Simulation summary

pristine CoSi2(111) terminated by a complete Si–Co–Si triple layer, surface Co atom (bonded to 7 Si, and to O of the adsorbate; 0.5 Å below the adsorbate-free surface's top heavy atom) beside reacted CF3COOH (split into OH (on Co and Si) and C2F3O (on Co and Si)), coverage 0.91 per nm² by r2SCAN ΔSCF on r2SCAN+rVV10 geometries (remark: its lab check passed, but had no case like this; other products may be lower) → cobalt 2p3/2 core-electron binding energy shift (ΔCEBE) from the same level in the substrate -0.32 eV, ΔBE_initial(Co 2p3/2) vs. substrate peak -0.10 eV, Co 2p3/2 final-state shift vs. the substrate line -0.22 eV
Co(0001) (clean surface), surface Co atom (bonded to 9 Co, and to Cl of the adsorbate; 0.1 Å above the adsorbate-free surface's top heavy atom; one of 7 alike) beside the adsorbed product of the step MoCl4* → MoCl3* + Cl* (earlier: MoCl5 dissociates at its bond to Cl), coverage 1.19 per nm² by RPBE ΔSCF on r2SCAN+rVV10 geometries (remark: its lab check passed, but had no case like this; the product may have lower forms; about the mean of a spin-split line) → cobalt 2p3/2 core-electron binding energy shift (ΔCEBE) from the same level in the substrate -0.21 eV